- yttrium in place of an niobium atom in amorphous NbN, mean across local environments, one per site: r²SCAN (remark: not checked against measurements; a learned potential made the glass; sites were chosen for an easy hop of the host's atom) impurity–vacancy binding energy with a neighboring V_Nb (positive values mean attraction) 0.54 eV, hopping barrier to a neighbouring vacant Nb site 0.61 eV, ΔQ relative to Nb self-diffusion (ΔE_m − E_b, vacancy mechanism, E_b > 0 for attraction) -1.35 eV